Compound	Method	Remark	Result
interstitial H in amorphous Sn-Zn oxide (Sn:Zn = 1:2)	DD-PBE0	a learned potential made the glass; not checked against measurements	std. dev. over samples of the (+1/-1) CTL (lowest-energy site per charge state, hydride sites only at charge -1) 0.09 eV
interstitial H in amorphous In-Mg oxide (In:Mg = 5:1)	HSE06 (relaxed in HSE06)	a learned potential made the glass; not checked against measurements; the RPA puts such levels lower in energy; some of its traps are shallow in r2SCAN, and may ionise in a larger cell	inter-sample standard deviation of the +1/-1 thermodynamic charge transition level, between the lowest-energy sites of each charge state 0.14 eV
H interstitial in amorphous SnO2	HSE06	a learned potential made the glass; not checked against measurements; the RPA puts such levels lower in energy	std. dev. over samples of the (+1/-1) CTL (lowest-energy site per charge state, hydride sites only at charge -1) 0.07 eV